Computed values

When Cu2SiS3 (Imm2) is calculated with HSEsol, the bulk modulus is 91 GPa.
We ran rVV10 on TaSn3Se6Te2 (P2/m, no. 10) and found that its bulk modulus is 32 GPa.
We ran SevenNet-l3i5 (machine-learned potential) on AgBaC2 (P4/mmm, no. 123) and found that its bulk modulus is 69 GPa.
We ran HSE06 on BaPtZn (P63/mmc) and found that its bulk modulus is 53 GPa.
When SnAgBaSb (Cmcm, no. 63) is calculated with MACE-MPA-0 (machine-learned potential), the bulk modulus is 39 GPa.
When Hf2CB (I41/amd) is calculated with SevenNet-l3i5 (machine-learned potential), the bulk modulus is 215 GPa.
We ran PBEsol on W3MnB8 (Fmmm, no. 69) (remark: not the ground state) and found that its bulk modulus is 301 GPa.
We ran PET-OMat-S (machine-learned potential) on RhTa5 (Cmmm, no. 65) and found that its bulk modulus is 203 GPa.
When Al7PAs5Sb (R3m, no. 160) is calculated with PET-OMat-S (machine-learned potential), the bulk modulus is 65 GPa.
We ran SevenNet-0 (machine-learned potential) on Ta5TiC3 (R3, no. 146) and found that its bulk modulus is 232 GPa.
We ran PBEsol on Hf2GaC (P63/mmc) and found that its bulk modulus is 150 GPa.
We ran PBEsol on Cu3InO2 (R-3m, no. 166) and found that its bulk modulus is 58 GPa.
We ran PBEsol on YInSc6N8 (R3m, no. 160) and found that its bulk modulus is 202 GPa.
When ordered MgSe0.125Te0.875 (P3m1, no. 156) is calculated with PET-OMat-S (machine-learned potential), the bulk modulus is 35 GPa.
We ran rVV10 on PtHf2S3Se3 (P3m1, no. 156) and found that its bulk modulus is 42 GPa.
When Cd5Zn2Te7 (Imm2, no. 44) is calculated with PBEsol, the bulk modulus is 43 GPa.
When Au2SiBi2 (P21/m, no. 11) is calculated with PET-OMAD-S (machine-learned potential), the bulk modulus is 54 GPa.
We ran SevenNet-0 (machine-learned potential) on MoZnSrBaO6 (F-43m, no. 216) and found that its bulk modulus is 122 GPa.
We ran GFN1-xTB (tight binding) on W4S6TeSe (Cm, no. 8) (remark: doubtful: it relaxed to a cell whose proportions differ from the given one's by over 8%) and found that its bulk modulus is 77 GPa.
We ran PBEsol on La3CAs (Pm-3m, no. 221) and found that its bulk modulus is 68 GPa.
We ran r2SCAN on BaTe3 (Cmcm, no. 63) and found that its bulk modulus is 16 GPa.
When Cu2KRbSe2 (P-3m1, no. 164) is calculated with PBEsol, the bulk modulus is 40 GPa.
When NiZn3Ru4P4 (P-43m, no. 215) is calculated with HSE06, the bulk modulus is 194 GPa.
When ordered AlP0.75As0.25 (P3m1, no. 156) is calculated with PBEsol, the bulk modulus is 83 GPa.